crystal & symmetry & case & theory & remark & result \\
\hline
Si impurity at the hcp Ru (10-11)[1-210] symmetric tilt GB & - & substitutional at Ru site, 1.52 solute atoms/nm² & LAK + Landauer transport & the same calculation in r2SCAN missed its lab check on pure metals' clean boundaries; may not be converged & excess specific resistance relative to the clean boundary 0.172 fΩ m²; area-normalized resistance 0.460 fΩ m²; average electron reflection coefficient 42.8 %; area-normalised Landauer conductance, G/A 0.9311 ×10¹⁵ S/m² \\
zinc oxide (ZnO) & - & H$_{\mathrm{i}}$–H$_{\mathrm{i}}$ pair, charge 0, C3v symmetry, local vibrational mode: the 2nd highest of 3, mainly a rattling of the whole H2 molecule, 2-fold degenerate & HSE06 at r²SCAN's lattice & - & harmonic vibrational wavenumber 964 cm⁻¹ \\
N substituting for O in amorphous Al$_2$O$_3$ sandwiched between Mo(110) electrodes & - & N = 8.9×10¹³ cm⁻², 1.1 Å from the electrode's outermost plane at interface 1, site with 1 Al and 3 Mo bonds & HSE06 & one site in one model & Bader electron transfer from the defect to the electrode -0.25; Bader effective charge of the N atom (negative = electrons gained) -1.62 e \\
vacancy-compensated Sb-doped Pca2₁ Hf$_{0.5}$Zr$_{0.5}$O$_2$, Sb on 12.5% of cation sites and vacancies on 3.12% of O sites & - & stress-free, one SQS (Hf$_{14}$Zr$_{14}$Sb$_4$O$_{62}$), homogeneous switching, polar layers become spacers and spacers become polar & LDA & the same calculation in r2SCAN+rVV10 missed its lab check; real films switch at far lower fields & intrinsic E$_c$ from the steepest slope of the path (forward) 12.8 MV/cm; intrinsic coercive field for backward switching, from the steepest slope of the energy path 3.8 MV/cm \\
MoSi$_2$(110) surface step CH$_3$NCH$_2$(a) → CH$_3$NCH(a) + H(a) (tetragonal phase, Mo/Si-terminated) & - & - & optB88-vdW//rev-vdW-DF2 & not checked against measurements & reaction energy with each species adsorbed separately -0.08 eV \\
SiH(a) → H(a) + Si(a) on the (110) face of molybdenum precovered with silicon at 14.3 atoms/nm² & - & in-plane cell area 1.12 nm² & harmonic transition-state theory on r²SCAN+rVV10//rev-vdW-DF2 & the same calculation in rev-vdW-DF2 missed its lab check on clean surfaces' barriers; the surface itself rearranges & log10 of the rate constant of the forward reaction in s⁻¹ at 200 °C 9.3; log10 of the rate constant of the forward reaction in s⁻¹ at 300 °C 9.9; log10 of the rate constant of the forward reaction in s⁻¹ at 400 °C 10.4 \\
PdH & Fm-3m & r2SCAN structure & LAK + Boltzmann transport with a constant relaxation time & the same calculation in r2SCAN missed its lab check on Hall coefficients for a constant mean free path; the lattice has imaginary phonons at 295 K in one or more functionals & low-field ordinary Hall constant at 295 K (positive if hole-like) -0.689 ×10⁻¹⁰ m³/C \\
amorphous multicomponent oxide with In, Ga and Zn cations in a mole ratio of 5:1:6 & - & In atom (neighbours O at 2.09, 2.10, 2.15, 2.17 and 2.27 Å; H at 2.13 Å; nearest metal Ga at 3.02 Å; 2.13 Å from the defect) at interstitial H (charge -1; as H on metal; nearest metals In at 2.1 Å, In at 2.2 Å, In at 2.2 Å, In at 2.9 Å and Zn at 2.9 Å) & LAK ΔSCF on r²SCAN geometries & not checked against measurements; a learned potential made the glass; usually not the lowest form at this charge; without the cell's charged background, about 0.2 eV higher per unit of positive charge & XPS chemical shift ΔE$_b$ of the In 3d level relative to its mean in the defect-free film -0.11 eV \\
gaseous Ru(Me-amd)(CO)2⁺ & - & singlet, cation of: dicarbonyl(N,N'-dimethylacetamidinato)ruthenium & PBE0-D3(BJ)//ωB97X-D3(BJ) & a ground state's spin is unsure & E(triplet) − E(singlet) -0.02 eV \\
amorphous Si$_3$N$_4$ bearing 4.3 fluorine atoms and 4.3 NH groups per square nanometer & - & reaction aniline → NHPh* + H* (by N-H scission, opening one of the surface's Si-N bonds), 10 Pa gas pressure, 1.16 nm² cell & transition-state theory on HSE06-D3(BJ)//r²SCAN+rVV10 & r2SCAN+rVV10 missed its lab check on sticking probabilities; its edge-sharing tetrahedra may be unusually reactive; one patch of a glass that a learned potential made; the slab has a lower form & Arrhenius activation energy E$_a$ with the adsorbed state as initial state, T = 250 °C 1.15 eV; base-10 logarithm of the unimolecular rate constant from the adsorbed state in s⁻¹ at 250 °C 1.8; decadic logarithm of the reverse reaction rate constant, k in s⁻¹, at 250 °C -1.6; log10 of the forward rate per site in s⁻¹ at 250 °C, ignoring the reverse reaction -3.7 \\
C$_6$H$_{16}$NO$_3$⁺ = C$_6$H$_{15}$NO$_3$ + H⁺ in aqueous solution & - & ligand, in any protonation state: triethanolamine & r²SCAN-D4/SMD//B3LYP-D4 with 12 explicit outer waters & the method's mean absolute error on like measurements is 2.0 log units & dissociation constant (pKa, 25 °C) 9.1 \\
gaseous InCl3(OH2) & - & name: aquatrichloroindium & ωB97M-V//ωB97X-D3(BJ) & not checked against measurements & vertical ionisation energy (VIE) 11.39 eV; adiabatic ionisation energy 10.33 eV; vertical electron affinity 0.44 eV; electron affinity (adiabatic, anion in loosely held pieces) 2.00 eV; anion vertical detachment energy (anion consists of loosely bound fragments) 3.85 eV \\
silicon–chlorine bond scission in SiH$_3$-Cl on reaction with HF$_2$⁻ under aqueous conditions & - & associative attack at 1 molar etchant, with 3 more water molecules included explicitly & ωB97M-V/C-PCM//B3LYP-D4 & this method missed its lab check & Gibbs free energy of association of the separated reactants into the reactant complex at 25 °C 20.4 kJ/mol; relative Gibbs energy of the intermediate adduct (25 °C, separated reactants taken as zero) -30.6 kJ/mol; free energy of the product complex with respect to the isolated reactants at 25 °C -38.4 kJ/mol \\
Ge-doped polar orthorhombic (Pca2_1) ZrO$_2$ with Ge on 3.12% of the cation sites and uncompensated vacancies on 1.56% of the O sites & - & stress-free, one SQS (Zr$_{31}$GeO$_{63}$), homogeneous switching, polar layers become spacers and spacers become polar & HSE06 on r²SCAN+rVV10 geometries & not checked against measurements; the band's highest image may be no saddle & polarisation switching barrier 43.3 meV per formula unit \\
gaseous Pt(MeCp)Me2⁺ & - & cation of: dimethyl(methylcyclopentadienyl)platinum & ωB97M-V//ωB97X-D3(BJ) & - & lowest-energy spin multiplicity 1 \\
the fcc Cu(111) / 7 atomic planes of Ti-terminated rock-salt TiN(111) / fcc Cu(111) junction & - & listed from the bottom up, matched at 13:9:13 surface cells, strained by up to 1%, each crystal's close-packed rows turned from the last one's by 14° then 14°, the two leads aligned & LAK + Landauer transport & the same calculation in r2SCAN missed its lab check on sharp joins of pure metals; an idealized interface & area-normalized resistance 4.08 fΩ m²; average electron reflection coefficient 81.9 %; area-normalised Landauer conductance, G/A 0.2011 ×10¹⁵ S/m² \\
gas-phase reaction CoCp(CO)(NMe3) → CoCp(CO) + NMe3 & - & - & PBE0-D3(BJ) & a ground state's spin is unsure & R(Co-N_LG) in the reactant, LG = leaving group 2.252 Å; total Wiberg-Mayer bond index to the leaving ligand 0.19; relaxed force constant of the bond that breaks 49 N/m; net charge on the dissociating ligand in the undissociated reactant from Bader analysis 0.07 e; unrelaxed electronic dissociation energy 74 kJ/mol \\
polar orthorhombic (Pca21) Hf0.5Zr0.5O2 with Ge on 6.25% of the cation sites & - & (001) film at +2% biaxial strain, one quasi-random Hf15Zr15Ge2O64 cell, lowest unconstrained path found for polarization reversal in 32 formula units & HSE06 on r²SCAN+rVV10 geometries & - & calculated VBM–CBM gap (at the transition state) 5.6 eV \\
amorphous WO$_3$ surface bearing 4.1 OH groups per square nanometer, a model of the native oxide on W metal & - & reaction O-H* + MoO2Cl2 → O-MoO2Cl* + HCl at a full inhibitor layer of (dimethylamino)trimethylsilane (bound by SiMe3(NMe2) + H* → SiC3H9* + C2H7N; 2.7 per nm²), A = 1.46 nm² per cell & HSE06-D3(BJ)//r²SCAN+rVV10 & not checked against measurements; one patch of a glass that a learned potential made & ΔE$_{rxn}$ (separated reactants → separated products) 1.46 eV \\
Si(NH$_2$)F$_2$-NHSiH$_3$ (silicon nitride cluster model) + H2O at the first intermediate of H$_3$PO$_4$-assisted Si-N cleavage in aqueous solution & - & 3 further explicit waters, etchant at 1 mol/L, associative path; at this point: adduct & B3LYP-D4/C-PCM & - & Si–N(leaving group) distance 1.724 Å; new Si–O bond length 1.688 Å; angle between the newly bound group and the leaving group at the reaction center 122 ° \\
the gas-phase dissociation GeMe2(CF3) → GeMe(CF3) + CH3 & - & - & PBE0-D3(BJ)//ωB97X-D3(BJ) & not checked against measurements & D_0 2.12 eV \\
bare (110) face of RuAl & - & surface Al atom (bonded to 6 Ru and 3 Al, and to Ti of the adsorbate; 0.2 Å below the adsorbate-free surface's top heavy atom; one of 2 alike) beside intact adsorbed TiI4, surface coverage 1.00 nm⁻² & PBEsol ΔSCF on r²SCAN+rVV10 geometries & its lab check passed, but had no case like this; partly dissociated, with a bond stretched by over 18%; at best metastable, as a reacted form is lower & Al 2p3/2 binding energy shift relative to the substrate peak -0.05 eV \\
gas-phase reaction C6H5NH2 + Si(NH2)(OSiH3)3 → NH3 + Si(OSiH3)3(NHC6H5) & - & second reactant: a molecular model of an amino group on oxide; surface modeled: silicon oxynitride & ωB97X-D3(BJ) & - & reacting H-N bond length in reactant 1 1.01 Å; Mayer bond order (MBO) of the reactive H–N bond in the first reactant 0.98; separation between the Si and N atoms of the second reactant's reacting bond 1.70 Å; Mayer bond order of the second reactant's reacting silicon–nitrogen bond 1.31; Hirshfeld charge q(Si) at the reaction centre of the second reactant 0.58 e \\
solution-phase reaction H$_2$O + GeHF$_2$(SiH$_3$) → GeHF$_2$(OH) + SiH$_4$ (solvent: water) & - & purely implicit solvation in pure water, undissociated molecules at 1 M & LC-ωPBE-D3(BJ)/SMD//B3LYP-D4 & checked against only a few measurements & G(products) − G(reactants) at 25 °C -27.2 kJ/mol \\